Relaxed structures from a DFT study of the aqueous cleavage of the Si-N bond of Si(NH2)3-N(SiH3)2 (a cluster model of silicon nitride) by HF2⁻ with NH4⁺; 3 further explicit waters, its parts already together

They can include metastable forms and fragments. Learned potentials proposed many of the starting structures.

The reactants' complex (2 F, 23 H, 5 N, 3 O and 3 Si atoms, singlet), relaxed in B3LYP-D4 in a continuum of water:
36
pbc="F F F"
N 0.644 -1.439 -0.083
Si 0.979 -0.32 1.158
N 2.635 -0.238 1.469
N 0.387 1.248 0.445
N 0.083 -0.56 2.608
Si 0.176 0.523 3.979
Si -0.947 -1.971 2.741
F -2.091 1.186 -0.53
F 1.547 2.029 -1.836
N -0.929 1.987 -2.818
O 1.829 -0.47 -2.585
O -0.663 -0.751 -3.838
O -2.043 -1.213 -1.456
H -0.289 -1.485 -0.507
H 1.046 -2.373 0.001
H 3.024 -0.135 2.402
H 3.319 -0.036 0.743
H 0.462 2.027 1.108
H -0.629 1.209 0.138
H 0.864 -0.114 5.129
H -1.181 0.932 4.413
H 0.943 1.72 3.554
H -2.069 -1.924 1.774
H -1.492 -1.963 4.121
H -0.185 -3.224 2.528
H 0.927 1.548 -0.418
H -1.502 1.782 -1.96
H -0.952 1.147 -3.424
H -1.29 2.803 -3.318
H 0.07 2.136 -2.51
H 1.525 -0.888 -1.749
H 1.793 0.5 -2.365
H -1.21 -1.008 -3.061
H 0.253 -0.703 -3.474
H -2.152 -0.295 -1.069
H -2.883 -1.67 -1.311

The products' complex (2 F, 23 H, 5 N, 3 O and 3 Si atoms, singlet), relaxed in B3LYP-D4 in a continuum of water:
36
pbc="F F F"
N 1.919 1.131 1.771
Si 0.055 1.515 1.252
N -0.033 2.714 2.458
N -1.681 1.964 0.572
N 0.082 -1.313 -1.871
Si 1.663 -0.676 -2.105
Si -0.409 -2.959 -1.73
F 0.666 1.898 -0.232
F -2.211 0.406 -1.607
N 1.262 -2.101 1.856
O -2.753 -1.213 0.428
O -0.396 -0.054 1.433
O -1.183 2.064 -3.328
H 2.504 1.973 1.75
H 2.005 0.737 2.714
H 2.03 -2.136 1.182
H -0.867 3.265 2.64
H -1.755 2.95 0.303
H -1.903 1.396 -0.279
H 2.422 -0.432 -0.847
H 1.595 0.608 -2.848
H 2.454 -1.66 -2.891
H -0.453 -3.467 -0.332
H -1.763 -3.141 -2.312
H 0.567 -3.802 -2.469
H -1.567 1.418 -2.673
H -0.676 -0.626 -1.715
H 1.682 -2.156 2.787
H 0.72 -2.958 1.724
H -2.684 -0.687 -0.405
H 0.69 2.888 3.15
H -1.959 -0.905 0.914
H 0.274 -0.804 1.618
H 2.361 0.463 1.131
H -2.43 1.788 1.249
H -0.228 1.911 -3.288

An intermediate (2 F, 23 H, 5 N, 3 O and 3 Si atoms, singlet), relaxed in B3LYP-D4 in a continuum of water:
36
pbc="F F F"
N -1.78 -0.594 -0.304
Si -0.333 0.717 0.03
N -1.736 2.076 0.238
N 0.95 -0.749 -0.04
N 0.947 1.916 0.498
Si 1.31 2.204 2.16
Si 1.808 2.679 -0.79
F -0.601 0.311 1.698
F -0.459 -2.912 -0.999
N 0.039 -1.131 -3.292
O -0.281 -2.086 3.103
O -0.233 1.046 -1.629
O -0.634 -4.123 1.245
H -2.371 -0.749 0.518
H -1.414 -1.528 -0.588
H -1.483 2.908 -0.304
H -2.674 1.806 -0.075
H 1.35 -0.935 0.883
H 1.733 -0.501 -0.649
H 2.352 3.26 2.262
H 0.136 2.691 2.935
H 1.845 1.009 2.869
H 2.869 3.536 -0.188
H 2.518 1.728 -1.687
H 0.984 3.587 -1.631
H 0.091 -4.764 1.289
H -0.135 -1.928 -2.666
H 0.966 -1.262 -3.703
H -0.633 -1.19 -4.06
H -0.399 -1.256 2.606
H -1.832 2.378 1.212
H -0.398 -2.801 2.434
H -0.121 0.278 -2.264
H -2.395 -0.286 -1.062
H 0.563 -1.649 -0.392
H -0.55 -3.688 0.342

An intermediate (2 F, 23 H, 5 N, 3 O and 3 Si atoms, singlet), relaxed in B3LYP-D4 in a continuum of water:
36
pbc="F F F"
N -0.973 -0.105 2.319
Si -0.031 0.886 0.809
N -1.56 0.888 -0.009
N 1.145 -0.4 0.837
N 0.3 2.256 1.873
Si -0.856 3.544 1.924
Si 1.798 2.281 2.741
F 0.725 1.551 -0.598
F -0.175 -2.038 -3.073
N 0.593 -2.823 -0.673
O 1.221 0.23 -3.009
O -2.345 -1.383 -1.647
O -0.014 -3.778 -5.019
H -1.771 0.422 2.686
H -1.334 -1.02 2.031
H -1.658 1.516 -0.804
H -2.435 0.842 0.509
H 2.021 -0.216 0.351
H 1.336 -0.896 1.705
H -1.064 4.166 0.59
H -0.381 4.592 2.86
H -2.183 3.063 2.394
H 1.912 1.116 3.659
H 2.974 2.235 1.831
H 1.879 3.523 3.547
H -0.357 -0.272 3.12
H 1.458 -3.371 -0.666
H 0.732 -1.937 -0.12
H 0.323 -2.574 -1.666
H -0.154 -3.378 -0.243
H 0.688 -0.601 -3.027
H 1.011 0.654 -2.156
H -2.004 -0.657 -1.075
H -1.584 -1.614 -2.23
H -0.054 -3.103 -4.291
H 0.819 -3.598 -5.478

An intermediate (2 F, 23 H, 5 N, 3 O and 3 Si atoms, singlet), relaxed in B3LYP-D4 in a continuum of water:
36
pbc="F F F"
N -1.213 -0.707 0.538
Si -0.218 -0.496 -0.836
N 0.948 0.656 0.146
N -1.203 -1.967 -1.723
N -0.629 0.662 -2.076
Si -2.146 1.504 -1.918
Si 0.445 0.917 -3.423
F 2.232 -0.648 2.217
F 1.124 -1.368 -1.253
N 0.135 0.826 3.695
O 0.489 -2.609 2.196
O -0.51 2.635 1.751
O 3.71 -1.559 0.262
H -1.179 -0.061 1.322
H -0.202 -2.172 1.663
H 1.435 0.168 0.934
H 1.685 1.047 -0.447
H -2.21 -1.791 -1.806
H -0.861 -2.123 -2.676
H -2.175 2.363 -0.709
H -2.349 2.348 -3.118
H -3.27 0.538 -1.809
H -0.026 2.078 -4.211
H 1.824 1.178 -2.937
H 0.5 -0.278 -4.307
H 1.189 -1.906 2.251
H 0.467 1.247 4.565
H -0.594 0.157 3.955
H 0.914 0.285 3.296
H -1.442 2.525 1.512
H -2.104 -1.197 0.507
H 3.048 -1.611 -0.445
H 0.446 1.458 0.569
H -0.346 1.984 2.507
H -1.102 -2.862 -1.232
H 3.188 -1.221 1.04

An intermediate (2 F, 23 H, 5 N, 3 O and 3 Si atoms, singlet), relaxed in B3LYP-D4 in a continuum of water:
36
pbc="F F F"
N 0.076 -0.431 0.734
Si 0.998 0.574 -0.678
N 1.411 -0.956 -1.573
N 1.904 1.652 -2.077
N 0.554 2.13 0.203
Si 1.626 2.735 1.41
Si -0.921 2.931 -0.193
F 2.462 0.47 0.194
F -0.482 0.663 -1.568
N -2.19 -2.159 2.68
O -2.091 -3.133 0.076
O 0.582 -3.347 -0.639
O -2.762 -0.962 -1.492
H 0.5 -0.261 1.649
H 0.083 -1.444 0.585
H 2.418 -1.088 -1.679
H 1.016 -0.98 -2.514
H 2.807 1.254 -2.351
H 2.076 2.617 -1.782
H 1.837 1.79 2.542
H 1.048 3.972 2.002
H 2.968 3.109 0.887
H -2.136 2.118 0.091
H -1.041 4.163 0.633
H -1.001 3.371 -1.612
H 1.234 -3.649 0.01
H -1.273 -2.169 3.133
H -2.515 -1.189 2.702
H -2.821 -2.691 3.285
H 1.337 1.701 -2.928
H -1.137 -3.258 -0.135
H -2.112 -2.795 1.018
H 0.929 -2.448 -0.983
H -0.906 -0.153 0.814
H -1.965 -0.402 -1.515
H -2.513 -1.734 -0.927
